HfN (Fm-3m, No. 225), I in an interstitial position, minimum-energy configuration, I_N plus kicked-out N, I coordination 6 Hf + 12 N, off-lattice host N, μ_I from HI (reactant) and H2 (product)
functional: r²SCAN+rVV10 on rescaled r²SCAN geometries
remark: not checked against measurements; the lowest interstitial has a host atom off its site, which may take a high barrier to reach; the small cell strains the interstitial, raising its energy
heat of solution without zero-point correction: 14.20 eV
dissolution energy with r2SCAN zero-point correction: 14.23 eV

SiO2(101) (α-cristobalite, 4.9 single silanols/nm²), band of the bend of OH bonded to Si (mixed with the Si-O stretch of OH bonded to Si; motion of the slab's own bonds; the lower in wavenumber of 2 such; one mode per cell) at the reacting site before the step Zn-O-H* + Hf(NMe2)4 → Zn-O-Hf(NMe2)3* + HNMe2 (earlier: ZnMe2 binds at O-H and loses Me as CH4, then H2O replaces the grafted group's Me with OH, releasing CH4), lateral cell size 1.6 nm²
functional: r²SCAN+rVV10
contribution of the assigned motion to the band: 50 %

TiSi2 (Fddd, No. 70), Al randomly substituted for Si, 6.2 defects per 100 lattice sites, i.e. 9% of the Si sublattice
functional: GGA-PBEsol
root mean square deviation (RMSD) of atomic positions from the lattice sites: 0.05 Å
largest eigenvalue of the strain tensor relative to the volume-matched perfect crystal, in any cell, accurate to within 2 points: 0.2 %

H interstitial in amorphous In-Sn-O (In:Sn = 9:1)
functional: HISS
remark: a learned potential made the glass; not checked against measurements; some of its traps are shallow in r2SCAN, and may ionise in a larger cell
site-to-site standard deviation of the +1/-1 thermodynamic transition level: 0.30 eV
site-to-site standard deviation of the +1/-1 thermodynamic transition level, allowing any energy-lowering hop in each charge state: 0.30 eV